Computed values

We ran r²SCAN with HSE06 band edges on a cerium atom occupying an aluminum lattice site in ordered Ga<sub>0.125</sub>Al<sub>0.875</sub>N (Cm) (ordered compound, not a random alloy, Wyckoff site 4b, 4 × N at d<sub>avg</sub> = 1.89 Å) (remark: not checked against measurements) and found that its ZPL position for hole capture by a center of charge 0 is 2.96 eV, its reorganisation energy λ for hole capture by a centre of charge 0 is 0.54 eV, its average phonon energy for hole capture in charge state 0 is 83 meV, its Huang–Rhys factor (lower bound) for hole capture in the 0 charge state is 6.5, its classical activation barrier to radiationless hole capture at a centre of charge 0 is 2.70 eV and its emission linewidth at 300 K for hole capture by the 0 charge state is 0.52 eV.

We ran HSE06 on a strontium atom occupying an indium lattice site in ordered In<sub>0.5</sub>Al<sub>0.5</sub>P (P-4m2) (remark: not checked against measurements) and found that its zero-phonon line energy E<sub>ZPL</sub> for capture of an electron by the defect with charge 0 is 1.88 eV, its lattice relaxation energy for electron capture by the 0 charge state is 0.29 eV, its mean phonon energy of the q → q − 1 electron-capture transition with q = 0 is 30 meV, its lower-bound Huang-Rhys factor for capture of an electron by the defect with charge 0 is 9.7, its configuration-coordinate crossing-point barrier for electron capture by the 0 charge state is 2.19 eV and its peak emission energy E<sub>em</sub> for electron capture at charge 0 (if radiative) is 1.59 eV.

When a platinum atom occupying an aluminum lattice site in zinc blende aluminium phosphide (F-43m) is calculated with DD-RSH-CAM, the ZPL position for hole capture by a center of charge -1 is 1.29 eV, the reorganisation energy λ for hole capture by a centre of charge -1 is 0.21 eV, the average phonon energy for hole capture in charge state -1 is 45 meV, the Huang–Rhys factor (lower bound) for hole capture in the -1 charge state is 4.7, the classical activation barrier to radiationless hole capture at a centre of charge -1 is 1.36 eV and the PL band maximum ħω_max for radiative capture of a VBM hole in charge state -1 is 1.08 eV.

We ran HSE06 on interstitial nitrogen in ordered Mg<sub>0.25</sub>Zn<sub>0.75</sub>Se (P-43m) (alloy with an ordered atomic arrangement) (remark: a lower state may be missing; this method missed its lab check on levels) and found that its ZPL position for hole capture by a center of charge -1 is 1.78 eV, its reorganisation energy λ for hole capture by a centre of charge -1 is 0.96 eV, its average phonon energy for hole capture in charge state -1 is 30 meV, its classical activation barrier to radiationless hole capture at a centre of charge -1 is 0.17 eV, its PL band maximum ħω_max for radiative capture of a VBM hole in charge state -1 is 0.81 eV and its emission linewidth at 300 K for hole capture by the -1 charge state is 0.55 eV.

When a molybdenum atom occupying a germanium lattice site in ordered GeSe<sub>0.75</sub>S<sub>0.25</sub> (P-1) (ordered alloy, host site 2i (neighbors: 1 × S, 2 × Se, ⟨d⟩ = 2.53 Å)) is calculated with r²SCAN+rVV10 with HSE06 band edges, the zero-phonon line energy E<sub>ZPL</sub> for capture of an electron by the defect with charge +1 is 0.77 eV, the lattice relaxation energy for electron capture by the +1 charge state is 0.24 eV, the mean phonon energy of the q → q − 1 electron-capture transition with q = +1 is 21 meV, the lower-bound Huang-Rhys factor for capture of an electron by the defect with charge +1 is 11.3, the configuration-coordinate crossing-point barrier for electron capture by the +1 charge state is 0.29 eV and the full width at half maximum of the emission band at 300 K for electron capture at charge +1 is 0.27 eV.

When a gold atom occupying a magnesium lattice site in rutile magnesium fluoride is calculated with HSE06, the ZPL position for hole capture by a center of charge -1 is 5.37 eV, the reorganisation energy λ for hole capture by a centre of charge -1 is 1.71 eV, the average phonon energy for hole capture in charge state -1 is 57 meV, the Huang–Rhys factor (lower bound) for hole capture in the -1 charge state is 30.0, the classical activation barrier to radiationless hole capture at a centre of charge -1 is 1.95 eV and the PL band maximum ħω_max for radiative capture of a VBM hole in charge state -1 is 3.66 eV.

When As on S's site in Ge4SeS3 (P-1) (an ordered alloy, on the 2i site with 3 Ge neighbours at a mean 2.44 Å) is calculated with DD-RSH-CAM (remark: may be too deep; a charge may not be stable; this method missed its lab check on levels), the zero-phonon line energy E<sub>ZPL</sub> for capture of an electron by the defect with charge 0 is 1.31 eV, the lattice relaxation energy for electron capture by the 0 charge state is 0.18 eV, the mean phonon energy of the q → q − 1 electron-capture transition with q = 0 is 22 meV, the lower-bound Huang-Rhys factor for capture of an electron by the defect with charge 0 is 8.3, the configuration-coordinate crossing-point barrier for electron capture by the 0 charge state is 1.73 eV and the peak emission energy E<sub>em</sub> for electron capture at charge 0 (if radiative) is 1.12 eV.

When a rhodium atom occupying a silicon lattice site in silicon carbodiimide nitride (Si<sub>2</sub>CN<sub>4</sub>) (Aea2) is calculated with r²SCAN with HSE06 band edges, the zero-phonon line energy E<sub>ZPL</sub> for capture of an electron by the defect with charge 0 is 3.47 eV, the lattice relaxation energy for electron capture by the 0 charge state is 0.65 eV, the mean phonon energy of the q → q − 1 electron-capture transition with q = 0 is 106 meV, the configuration-coordinate crossing-point barrier for electron capture by the 0 charge state is 3.03 eV and the full width at half maximum of the emission band at 300 K for electron capture at charge 0 is 0.63 eV.

We ran r²SCAN with HSE06 band edges on a niobium atom occupying a lanthanum lattice site in bixbyite lanthana (Wyckoff position 24d, coordinated by 6 O at an average distance of 2.45 Å) (remark: a charge may not be stable) and found that its ZPL position for hole capture by a center of charge +1 is 3.98 eV, its reorganisation energy λ for hole capture by a centre of charge +1 is 1.05 eV, its average phonon energy for hole capture in charge state +1 is 65 meV, its Huang–Rhys factor (lower bound) for hole capture in the +1 charge state is 16.0, its classical activation barrier to radiationless hole capture at a centre of charge +1 is 2.06 eV and its emission linewidth at 300 K for hole capture by the +1 charge state is 0.67 eV.

When a scandium atom occupying a hafnium lattice site in hafnon (hafnium orthosilicate) is calculated with r²SCAN with HSE06 band edges + a polaron self-interaction correction (remark: this method missed its lab check on levels), the zero-phonon line energy E<sub>ZPL</sub> for capture of an electron by the defect with charge 0 is 6.32 eV, the lattice relaxation energy for electron capture by the 0 charge state is 1.11 eV, the mean phonon energy of the q → q − 1 electron-capture transition with q = 0 is 75 meV, the lower-bound Huang-Rhys factor for capture of an electron by the defect with charge 0 is 14.8, the configuration-coordinate crossing-point barrier for electron capture by the 0 charge state is 6.11 eV and the full width at half maximum of the emission band at 300 K for electron capture at charge 0 is 0.72 eV.

When a vanadium atom occupying a magnesium lattice site in magnesium aluminum oxide spinel is calculated with DD-RSH-CAM (remark: this method missed its lab check on levels), the ZPL position for hole capture by a center of charge 0 is 6.27 eV, the reorganisation energy λ for hole capture by a centre of charge 0 is 1.53 eV, the average phonon energy for hole capture in charge state 0 is 86 meV, the Huang–Rhys factor (lower bound) for hole capture in the 0 charge state is 17.7, the classical activation barrier to radiationless hole capture at a centre of charge 0 is 3.68 eV and the PL band maximum ħω_max for radiative capture of a VBM hole in charge state 0 is 4.74 eV.

We ran HSE06 on an arsenic atom occupying a selenium lattice site in ordered Mg<sub>0.5</sub>Zn<sub>0.5</sub>Se (P-4m2) (alloy with an ordered atomic arrangement) (remark: not checked against measurements) and found that its zero-phonon line energy E<sub>ZPL</sub> for capture of an electron by the defect with charge 0 is 1.72 eV, its lattice relaxation energy for electron capture by the 0 charge state is 0.55 eV, its mean phonon energy of the q → q − 1 electron-capture transition with q = 0 is 29 meV, its lower-bound Huang-Rhys factor for capture of an electron by the defect with charge 0 is 18.6, its configuration-coordinate crossing-point barrier for electron capture by the 0 charge state is 0.63 eV and its peak emission energy E<sub>em</sub> for electron capture at charge 0 (if radiative) is 1.18 eV.

When a palladium atom occupying a molybdenum lattice site in 2H-molybdenum diselenide (P6<sub>3</sub>/mmc) is calculated with r²SCAN+rVV10 with HSE06 band edges, the zero-phonon line energy E<sub>ZPL</sub> for capture of an electron by the defect with charge 0 is 0.71 eV, the lattice relaxation energy for electron capture by the 0 charge state is 0.10 eV, the mean phonon energy of the q → q − 1 electron-capture transition with q = 0 is 20 meV, the lower-bound Huang-Rhys factor for capture of an electron by the defect with charge 0 is 5.0, the configuration-coordinate crossing-point barrier for electron capture by the 0 charge state is 0.91 eV and the full width at half maximum of the emission band at 300 K for electron capture at charge 0 is 0.17 eV.

When interstitial P in orthorhombic YF3 (Pnma) is calculated with HSE06 (remark: a lower state may be missing; this method missed its lab check on levels), the ZPL position for hole capture by a center of charge 0 is 5.64 eV, the reorganisation energy λ for hole capture by a centre of charge 0 is 2.19 eV, the average phonon energy for hole capture in charge state 0 is 38 meV, the Huang–Rhys factor (lower bound) for hole capture in the 0 charge state is 57.6, the classical activation barrier to radiationless hole capture at a centre of charge 0 is 1.35 eV and the PL band maximum ħω_max for radiative capture of a VBM hole in charge state 0 is 3.44 eV.

We ran r²SCAN with HSE06 band edges on interstitial platinum in LiNbO3-type lithium tantalate (remark: a lower state may be missing) and found that its ZPL position for hole capture by a center of charge 0 is 3.11 eV, its reorganisation energy λ for hole capture by a centre of charge 0 is 1.44 eV and its emission linewidth at 300 K for hole capture by the 0 charge state is 0.71 eV.

When a platinum atom occupying a gallium lattice site in luzonite Ga<sub>0.75</sub>Al<sub>0.25</sub>As (alloy with an ordered atomic arrangement) is calculated with r²SCAN with HSE06 band edges (remark: may be too deep), the zero-phonon line energy E<sub>ZPL</sub> for capture of an electron by the defect with charge 0 is 0.87 eV, the lattice relaxation energy for electron capture by the 0 charge state is 0.17 eV, the mean phonon energy of the q → q − 1 electron-capture transition with q = 0 is 23 meV, the lower-bound Huang-Rhys factor for capture of an electron by the defect with charge 0 is 7.2, the configuration-coordinate crossing-point barrier for electron capture by the 0 charge state is 0.73 eV and the full width at half maximum of the emission band at 300 K for electron capture at charge 0 is 0.23 eV.